Simulation summary

[DFT (PBE)] tetragonal Ruddlesden-Popper Sr3Hf2O7, +0.8% biaxial strain parallel to (001): hole mass (harmonic mean over directions) = 1.470 m_e, energy relative to the unstrained cell = 1.741 meV/atom, mean in-plane stress, positive in tension = 2.252 GPa
[PBE+D3(BJ)] CuC5N3H4S (P21), +1% biaxial strain in the (001) plane (remark: doubtful): hole mass (harmonic mean over directions) = 2.084 m_e
[r2SCAN+D3(BJ)-ATM] HgZnSSe (R3m) (remark: doubtful: the gap is so narrow that the bands may be inverted): hole mass (harmonic mean over directions) = 0.215 m_e
[SCAN] HfZr2SiO8 (C2/m): hole mass (harmonic mean over directions) = 2.376 m_e